DFT-r2SCAN predicts that C15 NdMg₂ has a density of states at the Fermi level of 0.94 per eV per atom. DFT-r2SCAN gives the lithium thallium rhodium fluoride LiTl₂Rh₃F₁₂ (No. 166) a mean atomic volume of 15.0 A^3/atom. r2SCAN shifted to the HSE06 gap predicts that the bismuth tungsten oxide Bi₂WO₆ (No. 136) has a computed absorption onset relative to the band gap of 0.36 eV, an E_onset (direct absorption, α = 10/μm) of 2.94 eV, a direct-transition absorption coefficient α(589 nm) of 0.00 per μm and an ideal solar conversion efficiency of a 0.5 micron thick PV cell without phonon-assisted absorption of 6.7 %. r2SCAN+U predicts that MnAlO3 (P-1) has a largest magnetic moment from the spin density integrated over an atomic sphere of 3.28 μB. r2SCAN+U gives the lanthanum yttrium chromium oxide LaYCr₂O₈ (No. 119) a ΔE_hull of 24 meV/atom and a density ρ of 4.52 g cm⁻³. DFT-r2SCAN predicts that the barium manganese palladium arsenide Ba₂MnPd₄As₃ (No. 115) has a density ρ of 7.73 g cm⁻³. r2SCAN+rVV10 gives Cs₆Br₂ClF₃ (No. 12) a computed direct band gap of 5.04 eV. DFT-r2SCAN predicts that intermetallic WPd₆Pt₂ (No. 12) has a ratio of absorption cross-section to particle volume for a small sphere suspended in water at wavelengths of 400 to 700 nm of 9.1 μm²/μm³ and a ratio of absorption cross-section to particle volume for a small sphere suspended in water at wavelengths of 700 to 1350 nm of 2.7 μm²/μm³.